Simulation summary

Task: estimate the PBEsol+DMFT result for molybdenum diphosphide (space group Cmc2_1, No. 36) (-1.5% axial strain in the [100] direction).
Answer: highest long-lived on-site d-electron moment in the paramagnetic (PM) phase 0.000 μ_B, max. instantaneous d moment 1.702 μ_B and quasiparticle mass enhancement factor m*/m_b 1.080

Q: What does PBEsol+DMFT give for NiPSiO (space group Pmc2_1, No. 26)?
A: The highest long-lived on-site d-electron moment in the paramagnetic (PM) phase is 0.302 μ_B, the max. instantaneous d moment is 0.981 μ_B and the quasiparticle mass enhancement factor m*/m_b is 1.946.

Q: What does PBEsol+DMFT give for Fe3Sn (space group P63/mmc) (+1% biaxial strain in the (10-10) plane)?
A: The highest long-lived on-site d-electron moment in the paramagnetic (PM) phase is 1.768 μ_B and the max. instantaneous d moment is 2.305 μ_B.

Q: What does PBEsol+DMFT give for FePt3Ni2 (space group P-1) (P-1 order)?
A: The highest long-lived on-site d-electron moment in the paramagnetic (PM) phase is 2.837 μ_B and the max. instantaneous d moment is 2.991 μ_B.

Task: estimate the PBEsol+DMFT result for Pd2Co3Fe2 (space group C2/m, No. 12).
Answer: highest long-lived on-site d-electron moment in the paramagnetic (PM) phase 2.291 μ_B and max. instantaneous d moment 2.634 μ_B

Q: What does PBEsol+DMFT give for Ni3Cr (space group Pmmn, No. 59)?
A: The highest long-lived on-site d-electron moment in the paramagnetic (PM) phase is 1.196 μ_B, the max. instantaneous d moment is 2.402 μ_B and the quasiparticle mass enhancement factor m*/m_b is 1.951.

Q: What does PBEsol+DMFT give for MoTi2S4Se2 (space group Cm, No. 8)?
A: The highest long-lived on-site d-electron moment in the paramagnetic (PM) phase is 0.460 μ_B, the max. instantaneous d moment is 1.842 μ_B and the quasiparticle mass enhancement factor m*/m_b is 1.245.

Q: What does PBEsol+DMFT give for molybdenum ditelluride (space group P-6m2, No. 187)?
A: The highest long-lived on-site d-electron moment in the paramagnetic (PM) phase is 0.054 μ_B and the max. instantaneous d moment is 1.787 μ_B.

Q: What does PBEsol+DMFT give for Mn2W (space group Fd-3m, No. 227)?
A: The highest long-lived on-site d-electron moment in the paramagnetic (PM) phase is 0.428 μ_B, the max. instantaneous d moment is 2.029 μ_B and the quasiparticle mass enhancement factor m*/m_b is 1.411.

Task: estimate the PBEsol+DMFT result for HfCoF6 (space group R-3, No. 148).
Answer: highest long-lived on-site d-electron moment in the paramagnetic (PM) phase 2.922 μ_B and max. instantaneous d moment 2.935 μ_B

Q: What does PBEsol+DMFT give for Sn2Cu3NiCo2 (space group Pm, No. 6) (+1% axial strain in the [001] direction)?
A: The highest long-lived on-site d-electron moment in the paramagnetic (PM) phase is 0.631 μ_B, the max. instantaneous d moment is 1.496 μ_B and the quasiparticle mass enhancement factor m*/m_b is 1.748.

Task: estimate the PBEsol+DMFT result for MnPtCo3Ni3 (space group Amm2) (+1% biaxial strain in the (010) plane).
Answer: highest long-lived on-site d-electron moment in the paramagnetic (PM) phase 3.353 μ_B and max. instantaneous d moment 3.558 μ_B

Task: estimate the PBEsol+DMFT result for NbLa4Se2S (space group Fmmm, No. 69).
Answer: highest long-lived on-site d-electron moment in the paramagnetic (PM) phase 1.245 μ_B and max. instantaneous d moment 2.141 μ_B

Task: estimate the PBEsol+DMFT result for CoCsS2 (space group R3m, No. 160) (in the CsIrS2 lattice).
Answer: highest long-lived on-site d-electron moment in the paramagnetic (PM) phase 0.034 μ_B and max. instantaneous d moment 1.337 μ_B

Task: estimate the PBEsol+DMFT result for Cr5Ge3C (space group P6_3/mcm, No. 193).
Answer: highest long-lived on-site d-electron moment in the paramagnetic (PM) phase 0.596 μ_B, max. instantaneous d moment 2.021 μ_B and quasiparticle mass enhancement factor m*/m_b 1.583

Q: What does PBEsol+DMFT give for Ti2Cu3 (space group Cmcm) (+4.5% shear strain between [001] and [100])?
A: The highest long-lived on-site d-electron moment in the paramagnetic (PM) phase is 0.421 μ_B, the max. instantaneous d moment is 1.714 μ_B and the quasiparticle mass enhancement factor m*/m_b is 1.393.